With r²SCAN, from the optical spectrum, we obtain for KBi (space group Imma) an intraband plasma frequency of 3.05 eV. With PBE, from the optical spectrum, we obtain for Sr6PdPt (space group Fm-3m) (wavelength: 633, thickness: 10) an intraband plasma frequency of 1.71 eV.